[HSE06@PBE] c-BP: theoretical E_gap = 1.96 eV; vs experiment: band gap = 2.0 eV (zinc blende)
[PBEsol] Ta2HfC3 [Cmcm]: formation energy per atom = -0.81 eV atom⁻¹